DFT results

We ran DFT-HSE06 on Cu$_{\mathrm{Ir}}$ in IrB in Cmcm, #63 (1 in every 16 substituted) and found that its energy of substitution is 3.00 eV.

When Nb$_{\mathrm{Ti}}$ in Ir$_7$Ti$_4$Si$_6$ in Im-3m, #229 (1 in every 8 substituted) is calculated with MACE-MPA-0 (machine-learned potential), the energy of substitution is 1.00 eV.

We ran DFT-r2SCAN on As substituting for O in CsK4CuO2Se in P4/mmm (1 in 8) and found that its energy of substitution is 3.96 eV.

We ran GAM on Te substituting for I (3-fold site) in SrI2 in Pbca (1 in 16) (remark: doubtful: it includes the strain energy of another functional's geometry) and found that its energy of substitution is 2.08 eV.

We ran DFT-PBEsol on Ag$_{\mathrm{Rh}}$ in GaRh$_2$V in I4/mmm, #139 (1 in every 16 substituted) and found that its energy of substitution is 1.81 eV.

When N$_{\mathrm{S}}$ (site 2 of 4) in MnSb$_2$S$_4$ in P-1, #2 (1 in every 16 substituted) is calculated with SevenNet-l3i5 (machine-learned potential) (remark: not the ground state; doubtful: it includes the strain energy of another functional's geometry), the energy of substitution is 1.74 eV.

When P substituting for S (site 4 of 5) in Ga8Te3S5 in P1 (1 in 10) is calculated with PBEsol+D3 (remark: doubtful: it includes the strain energy of another functional's geometry), the energy of substitution is 1.37 eV.

We ran PET-MAD-S 1.6 (machine-learned potential) on substitutional vanadium on the Nb site (site 1 of 2) in monoclinic Nb$_6$C$_5$ (1 in every 18 substituted) and found that its energy of substitution is 0.50 eV.

We ran PET-OMat-S+D3(BJ) (machine-learned potential) on Nb$_{\mathrm{Si}}$ in CdI2-type SiS$_2$ (1 in every 9 substituted) and found that its energy of substitution is 0.15 eV.

When Y$_{\mathrm{Ba}}$ in CrBaS$_2$ in P4/nmm, #129 (1 in every 8 substituted) is calculated with DFT-r2SCAN, the energy of substitution is 0.97 eV.

We ran optB86b-vdW on Pt$_{\mathrm{Li}}$ in NbLiO$_2$ in P6$_3$/mmc, #194 (1 in every 8 substituted) (remark: doubtful: it includes the strain energy of another functional's geometry) and found that its energy of substitution is 6.22 eV.

We ran DFT-HSE06 on Cd substituting for Ga (site 1 of 3) in Y2AuZn3Ga4 in C222 (1 in 12) and found that its energy of substitution is 0.39 eV.

When N$_{\mathrm{C}}$ in ZnAuTi$_4$C$_2$ in P-6m2, #187 (1 in every 8 substituted) is calculated with BEEF-vdW (remark: doubtful: it includes the strain energy of another functional's geometry), the energy of substitution is -1.76 eV.

We ran DFT-HSE06 on Cd$_{\mathrm{In}}$ in antiperovskite InNi$_3$N (1 in every 8 substituted) and found that its energy of substitution is 0.34 eV.

We ran r²SCAN+rVV10 on Ni$_{\mathrm{Li}}$ (site 1 of 2) in PbLi$_2$F$_6$ in R3, #146 (1 in every 8 substituted) and found that its energy of substitution is 2.73 eV.

We ran MACE-MPA-0 (machine-learned potential) on Zn$_{\mathrm{Cu}}$ (next to 8 Al, 5 Cu and 1 Ni) in Al$_5$Cu$_2$Ni$_2$Co in P4mm, #99 (1 in every 8 substituted) and found that its energy of substitution is 0.78 eV.

We ran PET-OMAD-S (machine-learned potential) on P$_{\mathrm{Te}}$ (site 8 of 8) in NbHf$_2$TiTe$_8$ in P1, #1 (1 in every 16 substituted) (remark: doubtful: it includes the strain energy of another functional's geometry) and found that its energy of substitution is 0.41 eV.

When Mg$_{\mathrm{Bi}}$ (site 1 of 2) in Bi$_2$MnGeS$_6$ in R3, #146 (1 in every 6 substituted) is calculated with r²SCAN+rVV10 (remark: not the ground state; doubtful: it includes the strain energy of another functional's geometry), the energy of substitution is -2.01 eV.

We ran DFT-HSE06 on Re$_{\mathrm{Ti}}$ in Ti$_2$CaO$_4$ in Cmcm, #63 (1 in every 12 substituted) and found that its energy of substitution is 5.54 eV.

When Hf$_{\mathrm{Zr}}$ in Zr$_2$SbP in P6$_3$/mmc, #194 (1 in every 16 substituted) is calculated with DFT-r2SCAN, the energy of substitution is 0.38 eV.

When Cu$_{\mathrm{Pt}}$ (site 1 of 4) in Pd$_2$Pt$_9$Ru in P4/mmm, #123 (1 in every 18 substituted) is calculated with DFT-r2SCAN, the energy of substitution is -0.19 eV.

We ran DFT-r2SCAN on Pd substituting for Cu (site 2 of 2) in SrCu in P63/mmc (1 in 16) and found that its energy of substitution is -1.09 eV.

When Mn$_{\mathrm{Ru}}$ in RuOsP$_4$ in P2/m, #10 (1 in every 8 substituted) is calculated with DFT-HSE06, the energy of substitution is 2.27 eV.

We ran DFT-HSE06 on B substituting for O (next to 1 Mg and 3 Nb) in Mg3Nb6O11 in P-3m1 (1 in 22) (remark: doubtful: it includes the strain energy of another functional's geometry) and found that its energy of substitution is 7.39 eV.